{"formula": "AuIr2Si2", "sg": "I4/mmm, No. 139", "case": "(101) facet, t_film = 3.5 Å", "xc": "PET-OMAD-S (machine-learned potential)", "surface energy σ [J/m2]": 1.85}
{"formula": "TaW5", "sg": "C2/m", "case": "(110) surface, 6.0 Å film", "xc": "DFT-r2SCAN", "surface energy σ [J/m2]": 4.03}
{"formula": "AgCu5", "sg": "Amm2", "case": "(010) surface, 7.9 Å film", "xc": "DFT-r2SCAN", "surface energy σ [J/m2]": 1.49}
{"formula": "Cu5Pd2Rh", "sg": "I4/mmm, No. 139", "case": "(100) facet, t_film = 7.6 Å", "xc": "DFT (LDA)", "remark": "doubtful: it includes the strain energy of another functional's geometry", "surface energy σ [J/m2]": 2.28}
{"formula": "ZnMg4Sr5", "sg": "P4/mmm, No. 123", "case": "(101) facet, t_film = 15.9 Å", "xc": "BEEF-vdW", "remark": "doubtful: it includes the strain energy of another functional's geometry", "surface energy σ [J/m2]": 0.61}
{"formula": "Ga2Rh4Mg5", "sg": "P-1, No. 2", "case": "(001) facet, t_film = 22.4 Å", "xc": "PET-OMat-S (machine-learned potential)", "surface energy σ [J/m2]": 1.46}
{"formula": "WV4", "sg": "R-3m, No. 166", "case": "(10-11) facet, t_film = 10.6 Å", "xc": "DFT-PBEsol", "surface energy σ [J/m2]": 3.09}
{"formula": "GaInSb2", "sg": "Pmc2_1, No. 26", "case": "(110) facet, t_film = 11.6 Å", "xc": "SevenNet-l3i5+D3(BJ) (machine-learned potential)", "surface energy σ [J/m2]": 0.51}
{"formula": "Ag2Zr", "sg": "I4/mmm, No. 139", "case": "(100) facet, t_film = 7.0 Å", "xc": "MEAM (force field)", "surface energy σ [J/m2]": 1.61}
{"formula": "CaAg2SiSe4", "sg": "I222", "case": "(100) surface, 7.0 Å film", "xc": "DFT-PBEsol", "remark": "doubtful: the cells may differ in a second way, such as a distortion that only some of them made, so their differences needn't come from the stated change", "surface energy σ [J/m2]": 0.18}
{"formula": "disilicon carbide (Si2C)", "sg": "I4_1/amd, No. 141", "case": "(110) facet, t_film = 4.6 Å", "xc": "DFT-PBEsol", "remark": "doubtful: the reference from which the result counts may be unsound", "surface energy σ [J/m2]": 2.26}
{"formula": "Ni2Fe", "sg": "Cmcm, No. 63", "case": "(001) facet, t_film = 3.5 Å", "xc": "DFT-PBEsol", "surface energy σ [J/m2]": 2.69}
{"formula": "RuWGe2", "sg": "Fm-3m, No. 225", "case": "(110) facet, t_film = 8.6 Å", "xc": "DFT-PBEsol", "surface energy σ [J/m2]": 1.37}
{"formula": "CuRh4Sc3", "sg": "R-3m, No. 166", "case": "(10-10) facet, t_film = 5.1 Å", "xc": "DFT-PBEsol", "surface energy σ [J/m2]": 2.06}
{"formula": "HfPtNiIn", "sg": "F-43m", "case": "(110) surface, 6.8 Å film", "xc": "HISS+SOC", "remark": "doubtful: it includes the strain energy of another functional's geometry", "surface energy σ [J/m2]": 1.64}
{"formula": "Ti5Pd", "sg": "Cmmm", "case": "(100) surface, 6.6 Å film", "xc": "DFT-HSE06", "remark": "doubtful: it includes the strain energy of another functional's geometry", "surface energy σ [J/m2]": 1.98}
{"formula": "ZnCd2SeTe2", "sg": "I-4m2, No. 119", "case": "(100) facet, t_film = 11.0 Å", "xc": "PET-MAD-S 1.6 (machine-learned potential)", "surface energy σ [J/m2]": 0.33}
{"formula": "IrCo4Al5", "sg": "Cmmm", "case": "(100) surface, 8.1 Å film", "xc": "PET-OMat-S (machine-learned potential)", "surface energy σ [J/m2]": 2.01}
{"formula": "ScSeS", "sg": "P2_1, No. 4", "case": "(100) facet, t_film = 7.4 Å", "xc": "r²SCAN+D3(BJ)-ATM", "remark": "doubtful: it includes the strain energy of another functional's geometry", "surface energy σ [J/m2]": 0.69}
{"formula": "MgNi", "sg": "P63/mmc", "case": "(10-10) surface, 8.6 Å film", "xc": "MACE-MPA-0 (machine-learned potential)", "surface energy σ [J/m2]": 1.43}
{"formula": "GaPtMg2Sr", "sg": "I4mm, No. 107", "case": "(100) facet, t_film = 8.7 Å", "xc": "DFT-HSE06", "remark": "doubtful: it includes the strain energy of another functional's geometry", "surface energy σ [J/m2]": 0.86}
{"formula": "beta-tungsten monoboride", "case": "(100) facet, t_film = 4.7 Å", "xc": "DFT-r2SCAN", "surface energy σ [J/m2]": 3.89}
{"formula": "GaIn2Ba", "sg": "Amm2, No. 38", "case": "(010) facet, t_film = 10.1 Å", "xc": "PET-OMAD-S (machine-learned potential)", "surface energy σ [J/m2]": 0.42}
{"formula": "SrBaO2", "sg": "P-6m2, No. 187", "case": "(11-20) facet, t_film = 9.1 Å", "xc": "MACE-MPA-0 (machine-learned potential)", "surface energy σ [J/m2]": 0.71}
{"formula": "SnNb4Se8", "sg": "F-43m, No. 216", "case": "(001) facet, t_film = 10.5 Å", "xc": "r²SCAN+SOC", "remark": "doubtful: it includes the strain energy of another functional's geometry", "surface energy σ [J/m2]": 0.22}
{"formula": "Sn4SbP2", "sg": "R-3m, No. 166", "case": "(10-11) facet, t_film = 10.5 Å", "xc": "HISS", "remark": "doubtful: it includes the strain energy of another functional's geometry", "surface energy σ [J/m2]": 0.42}
{"formula": "Pd5Zn", "sg": "P-62m", "case": "(10-10) surface, 12.3 Å film", "xc": "DFT (LDA)", "remark": "doubtful: it includes the strain energy of another functional's geometry", "surface energy σ [J/m2]": 2.33}
{"formula": "RhNiF6", "sg": "R-3, No. 148", "case": "(10-10) facet, t_film = 5.7 Å", "xc": "DFT-PBEsol", "surface energy σ [J/m2]": 0.53}
{"formula": "PdPt4Fe5", "sg": "P2/m, No. 10", "case": "(110) facet, t_film = 6.9 Å", "xc": "DFT-PBEsol", "surface energy σ [J/m2]": 2.49}
{"formula": "RhCu5", "sg": "C2/m", "case": "(010) surface, 3.6 Å film", "xc": "PET-OMat-S (machine-learned potential)", "surface energy σ [J/m2]": 1.71}
{"formula": "SnAg2Se2Te", "sg": "Cmc2_1, No. 36", "case": "(010) facet, t_film = 7.5 Å", "xc": "PET-OMAD-S (machine-learned potential)", "surface energy σ [J/m2]": 0.13}
{"formula": "CaScZnGa", "sg": "F-43m", "case": "(110) surface, 9.7 Å film", "xc": "DFT-PBEsol", "surface energy σ [J/m2]": 1.00}